According to r2SCAN, the vacancy-La pair (Vac_Al–La_Al) in α-Al2O3 [R-3c] (remark: La_Al–v_Al(0) can rearrange into a lower defect; the host may rearrange around La_Al–v_Al(0); La_Al–v_Al can rearrange into a lower defect) has a (0/−) acceptor level above the valence band of 1.25 eV.
At the r2SCAN+U level, a (10-1)-oriented monoclinic Fe3 O13 P3 Sr1 surface [P2_1/m] (outermost layer SrO, subsurface P) shows a theoretical surface bandgap Eg of 1.63 eV.
At the HSE06 level, substitutional Ho on the Hg site (Ho_Hg) in tetragonal ordered Hg0.75Cd0.25S [I-42m] (Wyckoff 4d, x = 0, y = 0.5, z = 0.25) (remark: 4f levels left out) shows a (+/0) donor level above the valence band of 0.82 eV and a (+/0) donor level below the conduction band of 0.00 eV.
At the HSE06 level, N on O's site in Nb9O21(PO4) [I-4] (site 8g at 0.05 0.12 -0.0) (remark: By its imaginary polar vibration the perfect crystal would distort at 0 K, and these numbers are for the undistorted form) shows a (3+/2+) triple donor level above the valence band of 1.84 eV and a (3+/2+) triple donor level below the conduction band of 1.84 eV.
At the r2SCAN+rVV10 level, a dilute Mn solute in chalcopyrite CdSnAs2 (remark: it replaces Cd) shows a dissolution enthalpy under solute-saturated conditions of 0.29 eV, a solute-induced volume change of -7.4 Å³ per solute atom and a solute magnetic moment of 4.2 μB.
According to r2SCAN with HSE06 band edges, Si vacancy in LiAlSi2O6 [C2/c] (remark: further charges may be stable) has an unpaired electron count at charge +3 of 1, an unpaired electron count at charge +2 of 0.00, an unpaired electron count at charge +1 of 1, an unpaired electron count at charge 0 of 2, an unpaired electron count at charge -3 of 1 and an unpaired electron count at charge -4 of 0.00.
According to r2SCAN, a (102)-oriented monoclinic In2 S7 Sn3 surface [P2_1/m] (outermost layer S, subsurface S and InSnS2) has an outward relaxation of surface S atoms relative to the slab center of 0.29 Å.
At the r2SCAN+rVV10 with HSE06 band edges level, interstitial H (H_i) in hexagonal ordered W0.875Mo0.125Se2 [P-6m2] shows a FWHM at 300 K of the luminescence from hole capture by a centre of charge 0 of 0.19 eV.